Simulation summary

1. HfZrO4 (space group Pc), F on O's site next to Ta on Hf's site, polar orthorhombic phase, Hf and Zr in alternate (001) planes, charge -2, on the O site with 2 Hf at 2.13 to 2.25 Å and 2 Zr at 2.13 to 2.26 Å, atom: Ta with 6 O at 2.02 to 2.60 Å and 1 Zr at 2.93 Å, part of the defect: HSE06 ΔSCF on r2SCAN geometries (remark: such values missed their lab check, which had only other elements; the frozen core may make Ta's shifts 10 to 20% too large) ΔEB(Ta 4f) relative to Ta_Hf (q = +1) -3.99 eV